When Sb2Se5 (space group C2/c) is calculated with DFT (r2SCAN), the density is 5.321 g/cm³, the mean distance to the nearest neighbour is 2.589 Å, the lattice constant a is 15.08 Å, the lattice constant b is 7.083 Å, the lattice constant c is 7.529 Å and the β of the conventional cell is 97.75 °.
When SiTeS (space group Ima2, orthorhombic) is calculated with rVV10, the formation energy is -0.32 eV per atom.
We ran DFT (PBEsol) on Na$_3$In$_2$GaO$_6$ (space group P-31m, trigonal) (ε = +2% along [0001], all other strain components zero) and found that its lowest optical phonon at the zone centre (negative if imaginary) is 71.44 cm⁻¹, its mean electronic relative permittivity is 3.855, its long-wavelength refractive index (mean over directions) is 1.964 and its birefringence (extraordinary less ordinary index) is -0.221.
We ran GAM on Ru3NbN4 (space group Pm-3m) (remark: doubtful; without LO-TO splitting) and found that its highest zone-center phonon is 275 cm⁻¹.
We ran DFT (PBEsol) on BaCa$_2$Ta$_2$O$_8$ (space group R3m, rhombohedral) (remark: doubtful: the cell and its end members may not have kept one structure) and found that its energy of mixing from Ba3Ta2O8 and Ca3Ta2O8 in the R-3m structure is 58.80 meV/atom.
We ran DFT (r2SCAN) on CsBaSb (space group P4/nmm, tetragonal) and found that its volume is 53.4 Å³ per atom.
We ran hybrid DFT (HSE06) on Sc2PbSnO6 (space group R3) (+2% biaxial strain in the (0001) plane) and found that its strain normal to the (0001) plane is -1.694 %.
When Sr4Ti3O10 (space group I4/mmm) (+1% biaxial strain in the (001) plane, other dimensions held) is calculated with LC-ωPBE+SOC, the computed smallest direct gap is 8.805 eV.